Computed values

evGW0@PBEsol run on FeSi-type OsSi (space group P213) finished: median ħω of optical transitions = 3.970 eV
r2SCAN run on tetragonal Ga5ScZn (space group P4/mmm), neutral B interstitial, supercell size: 28 atoms, reference: pure elements (remark: doubtful: two programs disagree under PBEsol) finished: defect formation energy = 1.12 eV
BLYP run on hexagonal CoRu2 (space group P-6m2), (11-20) slab, film thickness 4.0 Å finished: net spin moment = 0.69 μB per atom
MS1 run on orthorhombic Ca7GeN2Sn2 (space group Cmmm), neutral vacancy on the Ca sublattice (site 2 of 4), supercell of 24 atoms finished: electronic density of states near the Fermi level (within about 0.4 eV) = 0.335 states/eV per atom